1. LiNbSi2O7·3H2O [P1]: HSE06 theoretical least direct gap 5.41 eV
2. Na2BaHg3As3 [P-62m]: r2SCAN net moment 0.00 μB/atom
3. InAlSiS4 [I222]: r2SCAN energy above competing phases 14 meV/atom
4. MgAl2 [Fd-3m]: r2SCAN net moment 0.00 μB/atom
5. HgAs2Br4 [P-1]: r2SCAN+D4 quadrupole resonance frequency of ⁷⁵As 150.4 MHz
6. Ca3Ge3H2 [Cmcm]: r2SCAN+rVV10, from the Fermi surface mean plasma frequency 3.11 eV
7. Y2Zn2Al [Immm], wavelength: 300, thickness: 10: PBE, from the optical spectrum plasma energy of the free electrons 3.93 eV
8. YCd2 [P6/mmm]: PBEsol phonon-limited resistivity at 300 K 24.6 μΩ cm